First-principles data

## Ca1 Cs2 S2 (Ibam, no. 72)
DFT-r2SCAN results
lowest optical phonon at the zone centre (negative if imaginary): 27.88 cm⁻¹
mean electronic relative permittivity: 3.305
long-wavelength refractive index (mean over directions): 1.818

## Ag1 Pd1 Pt1 Ta1 (I-4m2, no. 119)
DFT-r2SCAN results
formation energy: -0.2 eV per atom

## Nb1 S2 Se4 Sn2 (P3m1, no. 156)
rVV10 results
lowest optical phonon at the zone centre (negative if imaginary): 21.40 cm⁻¹

## Se4 Sn2 Ta1 Te2 (C2/m, no. 12), +0.5% (001) biaxial strain
r2SCAN+D3(BJ) results
density of states within about 0.2 eV of the Fermi level: 0.311 states/eV per atom

## wurtzite SiC, +1.6% axial strain in the [1-100] direction
DFT-r2SCAN results
lowest optical phonon at the zone centre (negative if imaginary): 270.1 cm⁻¹
mean lattice thermal conductivity at 300 K: 417.9 W/(m K)
lattice thermal conductivity across the c axis at 300 K: 439.0 W/(m K)
mean lattice thermal conductivity at 300 K with a single isotope of each element: 468.5 W/(m K)
experiment: SiC (6H, P63mc): thermal conductivity = 4.9 W/(cm K) (single crystal, in the basal plane, 300 K, n-type, N impurity 1e17 per cm3, longitudinal heat flow); unstrained SiC (6H, P63mc): thermal conductivity = 5 W/(cm K) (300 K)

## Mg5 S4 Te1 (I-4m2, no. 119)
DFT-PBEsol results
elastic constant C13: 47.14 GPa
elastic constant C33: 58.09 GPa
elastic constant C44: 22.25 GPa
Poisson's ratio (Hill average): 0.364
longitudinal speed of sound in a polycrystal: 5.360 km/s
transverse speed of sound in a polycrystal: 2.477 km/s

## RbKAu2SeS (Amm2), +1% biaxial strain in the (001) plane, other dimensions held
SCAN+rVV10 results
energy relative to the unstrained cell: 0.671 meV/atom
mean in-plane stress, positive in tension: 0.428 GPa

## BaMg2S3 (Immm)
DFT-PBEsol results
formation energy: -1.7 eV per atom

## Hf2GeSiO8 (Cmm2)
DD-r2SCANH results
computed band gap: 5.6 eV

## Ca1 Mg1 O2 (R-3m, no. 166)
LDA+U results
lowest optical phonon at the zone centre (negative if imaginary): 220.6 cm⁻¹
mean electronic relative permittivity: 3.633
long-wavelength refractive index (mean over directions): 1.906
birefringence (extraordinary less ordinary index): -0.004

## Mg2 O3 Zn1 (C2/m, no. 12)
Hartree-Fock results
volume: 9 Å³ per atom

## Ag2 Br6 Ca1 Pb1 (R3, no. 146)
LC-ωPBE+SOC results
volume: 31 Å³ per atom

## Al1 Rb1 S2 (Ama2, no. 40)
DFT (LDA) results
formation energy: -1.4 eV per atom

## Ag1 Bi2 O6 P1 (P2/m, no. 10)
PBEsol+D3(BJ) results
remark: doubtful: the gap is so narrow that the bands may be inverted
hole mass (harmonic mean over directions): 1.469 m_e

## Ba3SnS4 (Pmm2)
AM05 results
remark: without LO-TO splitting
highest zone-center phonon frequency: 249 cm⁻¹

## SrYGa4 (F-43m)
DFT-PBEsol results
volume: 20 Å³ per atom